formula; case; theory; remark; result
aqueous [RuF2(H2O)4]²⁺; octahedral, triplet; ωB97M-V/SMD//B3LYP-D4 with no outer waters; -; "Wiberg bond order of the Ru–F bond 0.68; WBI for the Ru–O_water bond 0.41"
a-InGaZnO4; "Zn atom (bonded to 4 O; 3.51 Å from the defect) at an O vacancy (charge +2; the missing O was bonded to 1 Ga and 2 Zn; nearest metals Zn at 2.2 Å, Ga at 2.5 Å, Zn at 2.8 Å, Ga at 3.1 Å and Ga at 3.5 Å)"; r2SCAN; "such values missed their lab check; a learned potential made the glass"; "C_Q(⁶⁷Zn) 22.5 MHz; EFG asymmetry parameter η 0.59"
Ta(CH3)3Cl2* → Ta(CH2)(CH3)2Cl2* + H* on the Si-terminated TaSi2(10-12) surface; -; optB88-vdW//rev-vdW-DF2; this method puts whole depositions too far uphill; reaction energy with each species adsorbed separately -0.47 eV
gas-phase reaction TeMe(SiH3) → TeMe + SiH3; -; a collision-limit estimate on PBE0-D3(BJ); "not checked against measurements; spin-orbit coupling is treated only roughly"; "upper-bound log10 k(p→∞) at 200 °C, with k in s⁻¹ -10.5; upper-bound log10 k(p→∞) at 300 °C, with k in s⁻¹ -5.6; upper-bound log10 k(p→∞) at 400 °C, with k in s⁻¹ -2.2"
magnesium-doped Hf0.5Zr0.5O2, antipolar orthorhombic phase (Pbca), 3.12% of cation sites doped, 1.56% of oxygen sites vacant as compensation; coherent with the (111) plane of the polar phase at -2% biaxial strain, in its own most stable orientation, one SQS supercell (Zr16Hf15MgO63); r2SCAN+rVV10; not checked against measurements; energy relative to the polar orthorhombic Pca2_1 film -20.4 meV per formula unit
the aqueous conversion of [Co(C2H4NO2)2(H2O)2] (octahedral, quartet, ligand bound by 2 amine N and 2 carboxyl O) to [Co(C2H4NO2)2(H2O)3] (octahedral, quartet, ligand bound by 2 amine N and 1 carboxyl O); "balanced by liquid water; ligand, in any protonation state: glycinate"; ωB97M-V/SMD//B3LYP-D4 with no outer waters; not checked against measurements; standard ΔG at 25 °C 28.5 kJ/mol
a vacancy of O at the 180° domain wall on (010) in polar orthorhombic (Pca21) HfO2; with the tetragonal pattern reversed and the polar layers in register, which is locally Pbca, charge +2, defect at (0.25, 0.75, 0.25) of the non-polar parent's cell, 3-fold O site, one defect per 53 Å² of wall, wall moving with oxygen crossing the cation plane; PBEsol on r2SCAN+rVV10 geometries; "not checked against measurements; uncorrected for its images' field, which can attract the wall"; "activation energy of the single wall step that crosses the defect, taken in the easier direction 0.953 eV; energy barrier for the DW to step through the point defect, hard direction of motion 1.041 eV; Ea for domain-wall motion past the defect (overall, easy direction) 1.086 eV; overall DW propagation barrier across the defect site (harder direction) 1.086 eV"
gaseous Li(triaz); triaz: 1,3-diisopropyltriazenido; PBE0-D3(BJ); -; "d(Li-N), centre to ligand 1.889 angstrom; IAO charge on the central Li 0.75 e; QTAIM charge on the central Li 0.91 e"
gas-phase dissociative electron attachment e⁻ + BMe(NMe3) → B(NMe3) + CH3⁻; -; PBE0-D3(BJ)//ωB97X-D3(BJ); not checked against measurements; thermochemical onset at 0 K 3.54 eV
amorphous Ga2O3; "O atom (bonded to 3 Ga; 2.32 Å from the defect) at an O vacancy holding one H (charge -1; as H on metal; the missing O was bonded to 4 Ga; nearest metals Ga at 1.2 Å, Ga at 1.5 Å, Ga at 3.2 Å, Ga at 3.4 Å and Ga at 3.4 Å)"; LAK on r2SCAN geometries; "such values missed their lab check; a learned potential made the glass; metals trap two of the electrons, and in HSE06 such forms are almost never as stable as charge +1"; ¹⁷O C_Q 2.19 MHz
OH-terminated α-cristobalite SiO2(101) (4.9 single silanols/nm²); etch step (*O)3Si(OH) + HF(g) + HF(g) → (*O)2SiF(OH) + *OH + HF(g) (HF breaking the Si-O back bond, with a second HF as the proton's relay), A = 1.63 nm² per surface cell; r2SCAN+rVV10; not checked against measurements; "joint adsorption energy of both molecules prior to reaction, with negative values for bound states -1.37 eV; net reaction energy including product desorption, relative to the separated reactants -0.05 eV; E_rxn at the best site found, isolated reactants to isolated products -0.47 eV; reaction energy with products still adsorbed, relative to the separated reactants -0.67 eV"
Mo(110)-(2×1)-O (θ = 1/2, 3-fold hollow sites); O atom (bonded to C, and to 2 Mo of the surface) of intact adsorbed CO2, adsorbate coverage of 0.89 per nm²; r2SCAN ΔSCF on r2SCAN+rVV10 geometries; not checked against measurements; "O 1s binding energy shift relative to O bonded to C in gas-phase CO2 (work function of the adsorbate-free surface added) -5.23 eV; initial-state contribution to the oxygen 1s chemical shift from oxygen bonded to carbon in CO2 vapour, corrected by adding the adsorbate-free substrate's work function -0.40 eV; final-state relaxation contribution to the O 1s chemical shift from oxygen bonded to carbon in the free CO2 molecule, vacuum-referenced by adding the adsorbate-free surface's work function -4.83 eV"